DFT results

a-InGaZnO4 functionalized with OH at 6.9 groups/nm², O atom (in C2H6GaO; bonded to H and Ga, and to Ga of the surface) of the adsorbed product of the step O-GaEt2* + H2O → O-GaEt(OH)* + C2H6 (earlier: GaEt3 binds at O-H and loses Et as C2H6), adsorbed at a surface density of 0.86 × 10¹⁴ per cm²
functional: r2SCAN on r2SCAN+rVV10 geometries
remark: one small patch, and a learned potential made the glass; the surface is metastable, as it has a lower form; the product may have lower forms
Bader charge of O (ground state): -1.26 e
Bader charge of O (with the core hole, counting its charge): -0.82 e
adsorbate's gain of Bader electrons with the core hole (which overstates the charge transfer): 0.25

Gd,Ge-codoped polar orthorhombic (Pca2_1) Hf0.5Zr0.5O2 with Gd on 6.25% and Ge on 3.12% of the cation sites and compensating vacancies on 1.56% of the O sites, unstressed, disorder represented by a single Zr15Hf14Gd2GeO63 quasirandom cell
functional: LDA
remark: not checked against measurements
lattice constant a: 5.196 Å
lattice constant b: 5.021 Å
lattice constant c: 5.044 Å

NH2/NH-terminated amorphous Si3N4 (4.3 NH2/nm², 4.3 NH/nm²), bis(ethylcyclopentadienyl)ruthenium adsorbed on a full inhibitor layer of 2,2,6,6-tetramethyl-3,5-heptanedione (enol) (bound by Hthd + NH2* → C11H19O2* + NH3; 1.7 per nm²), 1.16 nm² supercell
functional: optB88-vdW//r2SCAN+rVV10
remark: not checked against measurements; one patch of a glass that a learned potential made; the slab has a lower form
molecular adsorption energy (negative if bound): -1.08 eV

Si_Ga-H complex near the a-SiO2/a-InGaZnO4 interface, 2.5 Å into the a-InGaZnO4 from interface 1
functional: HISS
remark: one site in one model; not checked against measurements
passivation reaction energy (negative if exothermic) exchanging atoms with H2 molecules (Fermi level at mid-gap of amorphous InGaZnO4): -1.60 eV

Ir(111)-(2×2) with 0.25 ML of O in fcc sites, O atom (in C4H10AlO; bonded to C and Al, and to Ir of the surface) of reacted AlMe2(OiPr) (split into C4H10AlO (on Ir and O) and CH3 (on O)), adsorbed at a surface density of 0.98 × 10¹⁴ per cm²
functional: PBEsol ΔSCF on r2SCAN+rVV10 geometries
remark: not checked against measurements; other products may be lower
core-level O 1s binding-energy shift (relative to O bonded to C and Al in gaseous AlMe2(OiPr), after adding the adsorbate-free surface's work function): -0.17 eV

an intermediate of the gas-phase ligand exchange Ta(CH3)3Cl2 + BH3 → TaH(CH3)2Cl2 + BH2CH3, singlet, with both the old and the new bonds
functional: r2SCAN-D4//ωB97X-D3(BJ)
remark: not checked against measurements
enthalpy at 298 K relative to the separated reactants: -83.9 kJ/mol

isolated system of one neutral boron atom and one neutral palladium atom, b = 0 trajectory on the lowest electronic state found, as a function of relative translational energy
functional: scalar-relativistic PBE0
remark: not checked against measurements
distance of closest approach (at 1000 eV): 0.3848 Å
distance of closest approach (at 3000 eV): 0.2449 Å

La,Ti-codoped polar orthorhombic (Pca2_1) ZrO2 with La on 6.25% and Ti on 3.12% of the cation sites and compensating vacancies on 1.56% of the O sites, unstressed, one Zr29La2TiO63 special quasi-random structure, single-domain, long axis labelled 1, positive 3 along the polarization relative to the fluorite parent phase
functional: LDA
remark: not checked against measurements
piezoelectric constant d33: -4.0 pm/V
piezoelectric constant d31: 0.0 pm/V
piezoelectric constant d32: -3.5 pm/V
piezoelectric constant d15: -1.9 pm/V
piezoelectric constant d24: 10.7 pm/V
piezoelectric constant d33,f of a clamped film (along c): -5.28 pm/V

the first transition state in the aqueous cleavage of the Si-O bond of Si(OH)3-OSiH3 (a cluster model of SiO2) by water (helped by H2PO4⁻), 3 further explicit waters, etchant at 1 mol/L, associative path; at this point: Si-O forms
functional: ωB97M-V/SMD//B3LYP-D4
Si-O Wiberg bond order (bond to the leaving group): 0.64
intrinsic atomic orbital charge on the central Si: 1.89 e
intrinsic atomic orbital charge on the leaving O: -1.03 e
Si-O Wiberg bond order (forming bond): 0.22

diamond cubic Si (Fd-3m), In on Si's site next to interstitial Cu, in its lowest form at each charge
functional: DD-r2SCAN
lowest principal value of the elastic dipole (positive if it expands the crystal) (charge 0): 9.7 eV
middle principal value of the elastic dipole (positive if it expands the crystal) (charge 0): 10.3 eV
highest principal value of the elastic dipole (positive if it expands the crystal) (charge 0): 10.6 eV

cristobalite-like germanium diselenide (I-42d, no. 122), hydrogen at an interstitial site
functional: r2SCAN+rVV10
distance from the H atom to its nearest neighbour, Se (charge +1): 1.49 Å
distance from the H atom to its nearest neighbour, Se (charge -1): 1.53 Å

gas-phase dissociative ionization e⁻ + Si(vinyl)Cl2 → Si(vinyl)Cl⁺ + Cl + 2 e⁻
functional: B2GP-PLYP-D3(BJ)//ωB97X-D3(BJ)
remark: not checked against measurements
thermochemical threshold energy at 0 K: 11.65 eV

transition state of the gas-phase oxygen transfer Co(CO)3 + N2O → CoO(CO)3 + N2, doublet path, step 2 of 2
functional: ωB97X-D3(BJ)
remark: spin-contaminated
N-O distance (bond that the reaction breaks): 1.50 Å
N-O Mayer bond order (bond that the reaction breaks): 0.78
Co-O distance (bond that the reaction forms): 1.85 Å
Co-O Mayer bond order (bond that the reaction forms): 0.70

a-SiO2 functionalized with OH at 4.1 groups/nm², surface Si atom (bonded to 3 O, and to Si of the adsorbate; 1.5 Å below the adsorbate-free surface's top heavy atom) beside reacted SiF2 (inserted into a surface Si-O bond), adsorbed at a surface density of 0.69 × 10¹⁴ per cm²
functional: PBEsol ΔSCF on r2SCAN+rVV10 geometries
remark: its lab check passed, but had no case like this; one small patch, and a learned potential made the glass; the surface is metastable, as it has a lower form; other products may be lower
core-level Si 2p3/2 binding energy (from the vacuum level of the adsorbate-free surface, calibrated to one measured line): 107.82 eV
core-level Si 2p3/2 binding-energy shift (relative to the substrate's own line): -0.77 eV

a-HfO2 functionalized with OH at 6.7 groups/nm², N atom (bonded to N and O) of intact adsorbed N2O, adsorbed at a surface density of 0.84 × 10¹⁴ per cm²
functional: r2SCAN ΔSCF on r2SCAN+rVV10 geometries
remark: not checked against measurements; one small patch, and a learned potential made the glass; less sure, as electrons probably drifted into a level that the hole pulls down; functionals disagree widely
core-level N 1s binding-energy shift (relative to N bonded to N and O in gaseous N2O): -2.11 eV
final-state (screening) part of the N 1s shift (relative to N bonded to N and O in gaseous N2O): -2.40 eV

SrTiO3(001) (tetragonal phase, SrO termination, no adsorbates), etch step *OH + *OH → *O + H2O(g) (H2O forming from OH and a neighbouring OH; once the site has reacted with 2 HCl), 1.21 nm² surface cell
functional: ωB97M-V//r2SCAN+rVV10
remark: not checked against measurements; the product is barely a minimum
desorption energy of the gaseous product: 1.03 eV

nickel monoaluminide (NiAl) (Pm-3m, no. 221), fully relaxed (112)[-1-11] shear deformation
functional: r²SCAN
strain normal to the plane (at 1.4% shear strain): 0.3 %
strain normal to the plane (at 3.5% shear strain): 0.8 %
strain normal to the plane (at 7% shear strain): 1.7 %
strain normal to the plane (at 10.5% shear strain): 2.5 %
strain normal to the plane (at 14% shear strain): 3.4 %
strain normal to the plane (at 17.5% shear strain): 4.2 %

4H-silicon carbide, molybdenum substitutional on carbon, 4H structure, Mo relaxed to an interstitial-like position next to the vacant hexagonal carbon site, defect charge +2, excluding scattering by free carriers, mean over crystal directions
functional: PBEsol (partly with r2SCAN force constants) + T-matrix and Boltzmann transport
remark: the same calculation in r2SCAN missed its lab check on dopants that give free carriers; the defect's scattering is probably a little low; from a small supercell, whose images affect the defect strongly
lattice thermal conductivity at 300 K (1e17 defects/cm³): 422 W/(m K)
lattice thermal conductivity at 300 K (1e18 defects/cm³): 397 W/(m K)
lattice thermal conductivity at 300 K (1e19 defects/cm³): 275 W/(m K)
lattice thermal conductivity at 300 K (1e20 defects/cm³): 112 W/(m K)

polar orthorhombic (Pca21) Hf0.5Zr0.5O2 with Ga on 6.25% of the cation sites and compensating vacancies on 1.56% of the O sites, (001) film at -1% biaxial strain, one quasi-random Hf15Zr15Ga2O63 cell, uniform polarization reversal with the polar and spacer layers swapping roles
functional: HSE06 on r2SCAN+rVV10 geometries
theoretical band gap (at the transition state): 5.21 eV

a-InGaZnO (In:Ga:Zn = 2:1:3), O atom (bonded to 2 Ga and 2 Zn; to 1 Ga and 2 Zn without the defect; 3.84 Å from the defect) at interstitial H (charge +1; as a hydroxyl; nearest metals Zn at 2.3 Å, Zn at 2.4 Å, Ga at 2.5 Å, In at 2.9 Å and In at 2.9 Å)
functional: HSE06 on r2SCAN geometries
remark: such values missed their lab check; a learned potential made the glass
quadrupole coupling C_Q of ¹⁷O: 3.44 MHz

unsupported 8-cation-layer (101) slab cleaved from ferroelectric o-ZrO2 (Pca21), polar axis c, each side gains 1 HCl for every 37 Å² cell, face names follow the film's polarization when cut
functional: LDA on r2SCAN+rVV10 geometries
remark: not checked against measurements; the film left that phase as it relaxed, and what it became depends on the search
excess energy per surface area (mean of both faces, relative to the crystal and free HCl at 0 K): 0.691 J/m²
energy relative to the bulk monoclinic (P21/c) phase and free HCl at 0 K: 240.1 meV per cation
energy change from the bare film (per HCl taken up, negative if favorable): -3.082 eV

oxygen vacancy (V_O) in amorphous indium gallium oxide with In:Ga = 1:1, 180-atom supercell, sample 3
functional: HISS + transition-state theory with r2SCAN prefactors
remark: a learned potential made the glass; not checked against measurements; the highest saddle's energy is only estimated; corrected for the glass's own relaxation
log10 of the defect's diffusivity in cm²/s (charge +2, at 100 °C): -24.5
log10 of the defect's diffusivity in cm²/s (charge +2, at 200 °C): -19.5
log10 of the defect's diffusivity in cm²/s (charge +2, at 300 °C): -16.3
log10 of the defect's diffusivity in cm²/s (charge +2, at 400 °C): -14.1

alpha-Al2O3 (R-3c), vacancy of O, charge -1, spin 1/2, about C1 symmetry, nucleus: O with 4 Al at 1.84 to 2.04 Å, 2.04 Å from the atom with the most spin
functional: r2SCAN on HSE06 geometries
remark: this charge is never the stable one
quadrupole coupling eQVzz/h of ¹⁷O: 2.60 MHz
net spin on the atom (in its Voronoi cell): 0.047 electrons

TiN(100) (clean surface), reaction RuO4 → RuO3* + O* at a full inhibitor layer of trimethoxy(propyl)silane (bound by Si(nPr)(OMe)3 → SiC5H13O2* + CH3O*; 1.7 per nm²), surface cell area 1.78 nm², p = 10 Pa
functional: transition-state theory on r2SCAN+rVV10
remark: not checked against measurements; an unconfirmed saddle; other bonds change too; with estimated vibrations
log10 of the reverse rate constant in s⁻¹ (250 °C): 9.1
log10 of the reaction probability per collision (250 °C): 0.0